Computed values

At the DD-r2SCAN level, an arsenic-for-silicon substitution (As_Si) in beta-trisilicon tetranitride [P63/m, no. 176] (N↑ − N↓ equivalent to 1 μB at q = 0 and 0 μB at q = -1, higher-lying local minimum at q = -1) (remark: one charge is never the lowest (negative U); one vibration describes it poorly; such values missed their lab check) shows a Huang–Rhys factor in charge state 0, starting from the geometry of charge state -1 of 36, an effective mode energy in charge state 0, one-dimensional 0/-1 configuration coordinate of 37 meV, a Huang–Rhys factor in charge state -1, starting from the geometry of charge state 0 of 34, an effective mode energy in charge state -1, one-dimensional 0/-1 configuration coordinate of 36 meV, an emission FWHM at 0 K for electron capture in charge state 0 of 0.48 eV and a luminescence band width at 0 K for capture of a hole by the defect with charge -1 of 0.57 eV.